DFT results

When Al3Ga2Mg2 [Cmmm] is calculated with r²SCAN, the minimum Ga–Ga interatomic distance is 2.61 Å, the minimum Al–Al interatomic distance is 2.72 Å and the shortest Mg–Ga bond length is 2.82 Å.